Simulation summary

amorphous InGaZnO4 with 6.9 OH per nm², band of the O-H stretch of OH bonded to Ga (one mode per cell) at the reacting site before the step O-H* + WF6 → O-WF5* + HF, 1.2 nm² cell; rev-vdW-DF2 (remark: not checked against measurements; one small patch, and a learned potential made the glass); infrared intensity (per cell, field normal to the surface) 3.6 km/mol
hydroxylated (101) face of α-cristobalite SiO₂ with 4.9 OH nm⁻² present as single silanols, band of the torsion of OH bonded to Si (the 2nd highest in wavenumber of 3 such; one mode per cell) at the reacting site after the step Si-O-H* + HfCl4 → Si-O-HfCl3* + HCl (earlier: SiCl4 binds at O-H and loses Cl as HCl, then H2O replaces the grafted group's Cl with OH, releasing HCl (three times)), 1.6 nm² cell; r2SCAN+rVV10 (remark: not checked against measurements; the product may have lower forms; less sure, as it couples to atoms that were held); infrared intensity (per cell, field normal to the surface) 3.7 km/mol